First-principles data

When Sc4SiGeO10 (I-4m2) (+4.5% shear strain between [110] and [001]) is calculated with rigid-ion Morse (force field), the elastic strain energy is 7.776 meV atom⁻¹ and the shearing stress (τ) is 4.325 GPa.
We ran r²SCAN on Ta3Co3Cu4 (P3m1) and found that its ΔE_f is 0.3 eV/atom.
We ran PBEsol on Gd2B3C2 (Cmmm) (under uniaxial strain of -0.75% in the [001] direction) and found that its D(E) averaged from about 0.2 eV below to about 0.2 eV above E_F is 0.324 states/eV per atom, its spin polarization around the Fermi energy is -5.37 %, its largest atomic spin magnetic moment is 6.919 μ_B, its elastic strain energy is 0.416 meV atom⁻¹ and its uniaxial normal stress (compression negative) is -1.514 GPa.
When Mn2FeAs (F-43m) is calculated with HSE06 (remark: doubtful), the magnetization M is 0.6 μB/atom.
When Mg2RuIn (P63/mmc) is calculated with TM, the ΔE_f is 0.0 eV/atom.
When A15 tungsten (under uniaxial strain of -1.5% in the [110] direction) is calculated with MS1, the elastic strain energy is 4.035 meV atom⁻¹ and the uniaxial normal stress (compression negative) is -5.218 GPa.
When Ba2AgLiTe2F2 (P-4m2) (+6.75% shear strain between [001] and [100]) is calculated with G0W0+BSE, the median photon energy of the optical transitions is 6.079 eV.
When TiRu4Ge3 (I4/mmm) is calculated with PET-OMat-S (machine-learned potential), the ΔE_f is -0.4 eV/atom.
We ran GLLB-SC on SbGaCl6 (R-3) and found that its directional harmonic mean hole mass ⟨1/m_h*⟩⁻¹ is 1.619 mₑ.
When ScTi2MnO6 (R3) is calculated with SevenNet-l3i5 (machine-learned potential), the lowest optical-branch frequency at the BZ center (negative for an imaginary mode) is 143.9 cm^-1.
We ran PBEsol on ordered Sc3Zn0.5Hg0.5N (R32) and found that its ΔE_f is -1.1 eV/atom.
We ran r²SCAN on A15 niobium-tin (Pm-3n) and found that its ρ is 8.848 g/cm3, its average nearest-neighbor distance is 2.730 Å, its unit-cell parameter a is 5.304 Å and its average distance from the Nb site to its 14 nearest neighbors is 3.082 Å. Measurements on it find a density of 8.92 g/cm³ and a = 5.289 Å (beta-W type, polycrystal, X-ray diffraction).
We ran MACE-MPA-0 (machine-learned potential) on Y6CP2S3 (C2/m) and found that its bulk modulus B is 88 GPa.
We ran AM05 on Ba2UMgS6 (Fm-3m) and found that its theoretical direct gap E_g,dir is 0.595 eV.
We ran HSE06 on IrSb (Fm-3m) and found that its theoretical electronic band gap is 0.0 eV.
We ran GLLB-SC on Pb2Ti4O9F2 (C2/m) (+2% biaxial strain in the (010) plane) and found that its effective mass of electrons is 1.88 mₑ.